According to PBE, a (11-20)-oriented Pb$_{5}$SeTe$_{4}$ surface [R-3m, rhombohedral] (9.0 Å film) has a conduction band minimum below the vacuum level of 3.7 eV. According to MACE-MPA-0 (machine-learned potential), a (11-20)-oriented SrZrO$_{2}$ surface [R3m, rhombohedral] (5.5 Å film) has a surface energy σ of 0.5 J/m².